Simulation summary

Task: estimate the ωB97X-D3(BJ) result for gaseous ZnCl2 (name: zinc dichloride).
Answer: net atomic charge of zinc in the Hirshfeld scheme 0.56 e and Hirshfeld net atomic charge on each chlorine -0.28 e

Task: estimate the transition-state theory on rev-vdW-DF2//r2SCAN+rVV10 result for the reaction O-SiMe3* + NH2 → O-SiMe2(CH2)* + NH3 (hydrogen abstraction by a radical; following O-H* + SiMe3(NMe2) → O-SiMe3* + HNMe2; the grafted Si is bonded to one O of the surface) on SiO$_{2}$(101) surface (α-cristobalite) bearing 4.9 OH/nm² as single silanols (lateral cell area of 1.63 nm²) (remark: not checked against measurements; depends on whether the radical takes a hydrogen bond).
Answer: log10 k$_{ads}$→TS (k in s⁻¹) at 300 °C 9.9 and log10 k$_{ads}$→TS (k in s⁻¹) at 400 °C 10.4

Q: What does PBEsol on HSE06 geometries give for interstitial O next to interstitial O in α-Al2O3 (R-3c) (charge +2, spin 1, about C1 symmetry, nucleus: O with 4 Al at 1.84 to 2.03 Å, 5.64 Å from the atom with the most spin)?
A: The ¹⁷O isotropic hyperfine coupling constant is -8.26 MHz, the ¹⁷O anisotropic HFCC A$_{aniso}$ (A∥ = A$_{iso}$ + 2A_aniso) is -7.74 MHz, the oxygen-17 quadrupole coupling constant (QCC) is 1.74 MHz and the net spin within the atom's Voronoi cell is 0.092 electrons.

Q: What does r2SCAN give for self-trapped holes (a peroxide at charge +2) in amorphous In-Ga oxide (In:Ga = 1:5) (on atoms within a few Å of an O site at the top of the valence band, originally bonded to Ga at 1.77 Å, Ga at 1.81 Å, Fermi level at the conduction band minimum, against the perfect film) (remark: a learned potential made the glass; not checked against measurements, and a related check on crystals missed; a single hole may be bound too weakly; one site in one model; the holes would rather be in the valence band)?
A: The defect formation energy, q = +1 is 1.72 eV.

Q: What does HSE06 give for N on O's site in amorphous InGaZnO4 of low density (4.75 g/cm³) (at an O site originally bonded to Ga at 1.88 Å, Zn at 2.01 Å, In at 2.26 Å, In at 2.45 Å) (remark: a learned potential made the glass; not checked against measurements, and a related check on crystals missed; the RPA puts such levels lower in energy; one site in one model)?
A: The (+/−) level's depth below the conduction band minimum is 0.78 eV.

Q: What does DD-RSH-CAM give for an interstitial Cl atom (Cl$_\text{i}$) in Si$_{2}$CN$_{4}$ (Aea2, #41) (remark: a lower state may be missing; this method missed its lab check)?
A: The max. stable charge state q is 1 e and the minimum stable charge state is -1 e.

Q: What does HSE06-D3(BJ)//r2SCAN+rVV10 give for the reaction OH* + BuSH → SBu* + H2O (BuSH = butanethiol) on amorphous HfO$_{2}$ with 6.7×10¹⁴ OH/cm² (slab cell with a surface area of 1.19 nm²) (remark: not checked against measurements; one patch of a glass that a learned potential made)?
A: The energy of the adsorbed products relative to the separated reactants is -0.78 eV, the overall reaction energy, separated reactants to separated products is 0.62 eV and the by-product desorption energy is 1.40 eV.

Q: What does rev-vdW-DF2//r2SCAN+rVV10 give for PH$_{3}$ adsorbed on GaN(0001) with OH on 3/4 of the top Ga atoms and H$_{2}$O on the remaining 1/4 (associative (non-dissociative) adsorption at 0.95 nm⁻²) (remark: not checked against measurements; the slab has an unscreened polarization field; the surface is metastable, as it has a lower form)?
A: The ΔE$_{ads}$ (negative means binding) is -0.27 eV.

Q: What does r2SCAN+rVV10 give for the etch step (*C)3Si(OH) + HBr(g) → (*C)2SiBr(OH) + *CH (HBr breaking the Si-C back bond) on 4H-SiC(0001) surface with each topmost Si atom capped by one OH (0.98 nm² slab model) (remark: not checked against measurements; on the hexagonally stacked one of this polytype's two terraces)?
A: The adsorption energy E$_{ads}$ before reaction (negative = exothermic) is -0.32 eV and the reaction energy ΔE$_{r}$ (product relative to isolated reactants) is 3.04 eV.

Q: What does rev-vdW-DF2//r2SCAN+rVV10 give for the reaction Mo(NMe2)4 → C8H23MoN4* + H* (by C-H scission; Mo(NMe2)4 = tetrakis(dimethylamido)molybdenum) at a full inhibitor layer of bis(dimethylamino)dimethylsilane (bound by SiMe2(NMe2)2 → SiC6H17N2* + ½ H2; 2.0 per nm²) on bare Mo(110) slab (slab cell with a surface area of 1.54 nm²) (remark: not checked against measurements; its electronic state is in doubt; the inhibitors move aside, over an unknown barrier)?
A: The E$_{a}$ from the adsorbed state is 1.68 eV.

Q: What does optB88-vdW//rev-vdW-DF2 give for the reaction Al(CH3)2(Cp)* → Al(CH3)(Cp)* + CH3* on Al/Rh-terminated RhAl(110) (remark: this method puts whole depositions too far uphill)?
A: The surface reaction energy ΔE, each adsorbate in its own cell is -0.14 eV.

Task: estimate the rev-vdW-DF2 result for the reaction H2* → 2 H* on Ru(0001) precovered with 1.9 dmbd per nm² (1.59 nm² cell, dmbd: 2,3-dimethylbutadiene) (remark: this method missed its lab check on clean surfaces' barriers).
Answer: E$_{a}$,rev (from separately adsorbed products) 0.78 eV and E$_{a}$,app (from the gas-phase reactant) -0.47 eV

Q: What does r2SCAN give for F_O in amorphous In-Ga oxide (In:Ga = 3:1) (charge +1, as a fluoride ion, with F bonded to Ga at 1.95 Å, Ga at 2.06 Å, In at 2.35 Å) (remark: a learned potential made the glass)?
A: The maximum harmonic wavenumber ν̃_max of the defect atoms, host held fixed is 408 cm^-1 and the net atomic charge of that F from Bader analysis is -0.80 e.

Task: estimate the rev-vdW-DF2 result for the sublimation 1/2 Ga2(mmp)2(Me)4(s) → GaC7H17O2(g) (molecular crystal, space group P21/c, Z = 2 in the primitive cell, hypothetical structure based on the In analogue) (remark: this method missed its lab check on differences between like compounds; probably too high, as the crystal has no thermal expansion or disorder).
Answer: Δ$_{sub}$S at 298 K and 1 bar 224 J/(mol K)

Q: What does r2SCAN+rVV10//rev-vdW-DF2 give for bond scission in Mo(NH)Br* to give MoBr* and NH* on a β-Mo$_{2}$N(001) slab terminated by Mo and N atoms (remark: this method puts whole depositions too far uphill)?
A: The surface reaction energy ΔE, each adsorbate in its own cell is 0.66 eV.

Task: estimate the PBEsol result for Cl substituting for Ti at the coincidence interface of C54 TiSi2(001) with Ti-terminated TiN(111) (one solute atom per 1.38 nm², matched at 7:19 surface cells, rotated by 4.2°, TiN strained by -3.1% and -3.6%, with a the shortest axis and c the longest) (remark: the same calculation in r2SCAN missed its lab check; an idealized interface, with no sites tried inside the TiN; the host has moments that may be an artifact; the interface was relaxed in a higher electronic state; the conductor would break within itself first).
Answer: solute-induced change in the work of separation per solute atom in the Rice-Wang model, solute on the TiN side after fracture (negative = embrittling) -4.02 eV

Task: estimate the r2SCAN on HSE06 geometries result for an interstitial C atom (C$_\text{i}$) in beta-Si$_{3}$N$_{4}$ (P6$_{3}$/m, #176) (charge +3, spin 1/2, about Cs symmetry, nucleus: N with 1 C at 1.43 Å and 3 Si at 1.86 to 1.89 Å, 1.43 Å from the atom with the most spin, mean of 2 alike) (remark: in a test radical the isotropic part was over 25% off the all-electron value).
Answer: ¹⁴N isotropic hyperfine coupling constant 9.90 MHz and axial part b of the ¹⁴N hyperfine interaction (A∥ = a$_{iso}$ + 2b) 3.36 MHz

Q: What does r2SCAN with a full core hole give for an O atom (neighbours In at 2.03 Å (which has 6 O), In at 2.07 Å (6 O), In at 2.14 Å (6 O)) in amorphous In-Ga mixed oxide with a molar In-to-Ga ratio of 1:1 (pristine structure from quench run 3, 1 eV line broadening, absolute energy scale set by the measured peak of ZnO) (remark: not checked against measurements; a learned potential made the glass)?
A: The σ$_{peak}$ (O K-edge absorption, 1st of 2 peaks) is 1.06 Mb and the O K-edge XAS peak cross-section (peak 2 of 2) is 0.78 Mb.

Task: estimate the PBE0-D3(BJ)//ωB97X-D3(BJ) result for the gas-phase EI fragmentation ReI$_{4}$ + e⁻ → [ReI$_{3}$]⁺ + I + 2e⁻ (remark: not checked against measurements).
Answer: thermodynamic threshold (T = 0 K) 9.84 eV

Q: What does RPBE ΔSCF on r2SCAN+rVV10 geometries give for an O atom (bonded to C, and to Ir of the surface) of intact adsorbed acetone on (111) surface of iridium with 25% of its fcc hollows occupied by oxygen in a 2×2 superstructure (at a coverage of 0.98/nm²) (remark: not checked against measurements)?
A: The core-level O 1s binding-energy shift (relative to O bonded to C in gaseous acetone, after adding the adsorbate-free surface's work function) is -0.41 eV.

Q: What does r2SCAN on r2SCAN+rVV10 geometries give for a substrate-free Hf$_{0.5}$Zr$_{0.5}$O$_{2}$ film with a thickness of 6 cation layers, cut parallel to the (001) plane of the polar Pca21 crystal (polar axis c, Hf and Zr in alternate planes, with 1 × (O replaced by N on the positive face and H⁺ added on the negative face) per 26 Å² cell) (remark: not checked against measurements; sensitive to the arrangement of H)?
A: The difference in vacuum energy level, positively poled face minus negatively poled face is 1.53 eV.

Q: What does LC-ωPBE-D3(BJ)/SMD//B3LYP-D4 give for the aqueous-phase reaction between H$_{2}$O and SiH(OH)(GeH$_{3}$)$_{2}$ forming SiH(OH)$_{2}$(GeH$_{3}$) and GeH$_{4}$ (un-ionized molecules at 1 M in pure water, without explicit solvation) (remark: checked against only a few measurements)?
A: The ΔG at 25 °C is -86.8 kJ/mol.

Task: estimate the scalar-relativistic r2SCAN result for a neutral Zn atom interacting with a neutral Cs atom in vacuum (lowest electronic state found, interaction energy divided by the bare nuclear Coulomb repulsion) (remark: not checked against measurements).
Answer: screening function Φ(R = 3.5 Å) -2.66e-06 and screening function Φ(R = 3.75 Å) -1.34e-05

Task: estimate the DD-RSH-CAM result for an Al substitutional on Ta (AlTa) in B-Ta$_{2}$O$_{5}$.
Answer: d$_{NN}$(Al–O) at q = 0 1.78 Å, aluminum displacement from the lattice site in the 0 charge state 0.19 Å, d$_{NN}$(Al–O) at q = -1 1.87 Å, aluminum displacement from the lattice site in the -1 charge state 0.19 Å, d$_{NN}$(Al–O) at q = -2 1.82 Å and aluminum displacement from the lattice site in the -2 charge state 0.11 Å